DFT results

crystal  system  method  remark  result
(0001) face of alpha-quartz SiO<sub>2</sub> bearing 9.7 fluorine atoms per square nanometer  etch step (*O)SiF3 + HF(g) + H2O(g) → *OH + H2O(g) + SiF4(g) (HF breaking the last Si-O back bond, with H2O as the proton's relay; once the site has reacted with 1 HF), cell area 1.44 nm²  HSE06-D3(BJ)//r2SCAN+rVV10 with a CCSD(T) cluster correction  r2SCAN+rVV10 missed its lab check on barriers; a higher saddle may lie on the way; the saddle covers only a later part of the step; the saddle covers only part of the step  transition-state energy relative to the adsorbed products 1.56 eV
an O vacancy near the interface of amorphous SiO2 on amorphous InGaZnO4 (model 2)  1.8 Å into the amorphous SiO2 from interface 1, total charge 0, reaction: Si-Si + HF → Si-F + H-Si  r2SCAN+rVV10  one path at one site in one model; may include a change elsewhere in the stack; not checked against measurements  reverse reaction barrier 3.84 eV
mono-H-terminated Si(100)-(2×1) (one H bonded to each dimer atom)  etch step (*Si)SiCl3 + Cl(g) → *Si• + SiCl4(g) (Cl• breaking the last Si-Si back bond; once the site has reacted with 2 HCl), 1.18 nm² supercell  RPBE//r2SCAN+rVV10  r2SCAN+rVV10 missed its lab check on barriers; a barrierless path may exist; its electronic state is in doubt; semilocal DFT tends to lower or remove radicals' barriers; the saddle covers only a later part of the step; the saddle covers only part of the step  E<sub>TS</sub> − E<sub>products</sub>(ads) 2.19 eV
O vacancy near the interface of SiO<sub>2</sub> on the polar faces of 4H-SiC  0.9 Å into the amorphous SiO2 from interface 1, the Si face, (0001), of 4H-SiC against SiO2, total charge +1, reaction: Si-H-Si → Si-Si + H on a nearby anion  HSE06 hybrid DFT  one path at one site in one model; the products have a lower arrangement; not checked against measurements  reverse reaction barrier 1.55 eV; ΔE = E<sub>final</sub> − E<sub>initial</sub> 0.87 eV
SiO<sub>2</sub> on a Si(110) substrate  Si dangling bond (backed by three Si, a centre of the Pb family) near the interface, 0.9 Å into the Si from interface 1, total charge 0, reaction: Si• + NH3 → Si-NH2 + H  LC-ωPBE  one path at one site in one model; the released atom ends up bonded, not free; an end point may not be fully relaxed; more than one step, with one saddle converged; not checked against measurements  reverse reaction barrier 0.80 eV
threefold-coordinated Si atom with one dangling bond and three O neighbours, near the interface between SiO<sub>2</sub> and Si<sub>0.75</sub>Ge<sub>0.25</sub>(110) strained to the Si lattice  4.3 Å into the amorphous SiO2 from interface 2, total charge 0, reaction: Si• + NH3 → Si-NH2 + H  r2SCAN meta-GGA  one path at one site in one model; the bonds that change differ from those named; an end point may not be fully relaxed; the products have a lower arrangement; not checked against measurements  reverse reaction barrier 0.26 eV
V_O near the a-Al<sub>2</sub>O<sub>3</sub>/a-InGa<sub>3</sub>Zn<sub>2</sub>O<sub>8</sub> interface  1.3 Å into the amorphous Al2O3 from interface 2, total charge +2, reaction: H in the O vacancy + H on a nearby anion → the vacancy + H2  HISS  one path at one site in one model; not checked against measurements  reverse reaction barrier 0.48 eV
m-WO<sub>3</sub>(001), clean surface  ligand transfer O* + SOCl2 → O-SOCl* + Cl*, which hands Cl to a top W atom (originally bonded to 5 O), 1.08 nm² supercell  r2SCAN+rVV10  not checked against measurements; other bonds change too  activation energy of the reverse reaction 0.61 eV
two-Si-backed N dangling-bond trap near the Si<sub>4</sub>O<sub>5</sub>N<sub>2</sub>-on-Si(001) interface  4.6 Å into the amorphous Si4O5N2 from interface 2, total charge 0, reaction: N• + H2 → N-H + H  HISS  one path at one site in one model; not checked against measurements  reverse reaction barrier 0.91 eV